Simulation summary

Al2 Pd1 Sr1 Zn1 (space group I4mm, tetragonal)
functional: optB88-vdW
DOS near EF (about ±0.2 eV): 0.532 states/eV per atom